Calculated properties

r2SCAN gives an In atom (bonded to 6 O at 2.13 to 2.41 Å) in amorphous In-Zn oxide (In:Zn = 5:1) (defect-free, quenched sample 5) (remark: such values missed their lab check, which had only other elements; a learned potential made the glass) a ¹¹⁵In C_Q of -176 MHz and an EFG tensor asymmetry of 0.64.
r2SCAN gives an In atom (bonded to 6 O; to 7 O without the defect; 2.59 Å from the defect) at an O vacancy (charge +2; the missing O was bonded to 2 In and 2 Ga; nearest metals Ga at 2.0 Å, Ga at 2.1 Å, In at 2.6 Å, In at 2.7 Å and In at 3.6 Å) in indium gallium oxide (amorphous, 3 In per 1 Ga) (remark: such values missed their lab check, which had only other elements; a learned potential made the glass) a ¹¹⁵In C_Q of 206 MHz and an EFG tensor asymmetry of 0.47.
HSE06 on r²SCAN geometries gives an In atom (bonded to 5 O; 3.99 Å from the defect) at interstitial H (charge +1; as a hydroxyl; nearest metals Zn at 2.4 Å, In at 2.5 Å, In at 2.6 Å, In at 2.7 Å and Zn at 2.8 Å) in indium zinc oxide (amorphous, 2 In per 1 Zn) (remark: such values missed their lab check, which had only other elements; a learned potential made the glass; the sign means little, as η is near 1) a ¹¹⁵In C_Q of 160 MHz.
r2SCAN predicts that an In atom (bonded to 6 O; 3.85 Å from the defect) at an O vacancy with one H 2.6 Å away (charge -1; as H on metal; the missing O was bonded to 3 In and 1 Ga; the metals nearest to the vacant site are In at 1.7 Å, Ga at 2.2 Å, In at 2.2 Å, Ga at 2.5 Å and Ga at 3.5 Å) in indium gallium oxide (amorphous, 2 In per 1 Ga) (remark: such values missed their lab check, which had only other elements; a learned potential made the glass; metals trap two of the electrons, and in HSE06 such forms are almost never as stable as charge +1) has a ¹¹⁵In C_Q of 120 MHz and an EFG tensor asymmetry of 0.29.
r2SCAN predicts that an In atom (bonded to 5 O at 2.08 to 2.19 Å) in indium gallium oxide (amorphous, 1 In per 2 Ga) (defect-free, quenched sample 3) (remark: such values missed their lab check, which had only other elements; a learned potential made the glass) has a ¹¹⁵In C_Q of 208 MHz and an EFG tensor asymmetry of 0.47.
HSE06 on r²SCAN geometries predicts that an In atom (bonded to 6 O; 3.41 Å from the defect) at an O vacancy (charge 0; the missing O was bonded to 4 In; nearest metals In at 2.0 Å, In at 2.1 Å, In at 2.3 Å, In at 2.8 Å and In at 3.4 Å) in In2O3 in the amorphous phase (remark: such values missed their lab check, which had only other elements; a learned potential made the glass; the structure isn't a minimum in HSE06; it may ionize in a larger cell) has a ¹¹⁵In C_Q of -188 MHz.